Task: estimate the rev-vdW-DF2 result for BH$_{3}$ on Mo(321).
Answer: zero-point energy change on adsorption 0.01 eV, net Bader charge on the adsorbate -0.85 e, work function change on adsorption (one adsorbate per 1.11 nm²) -0.02 eV and highest harmonic wavenumber of the adsorbate 1918 cm-1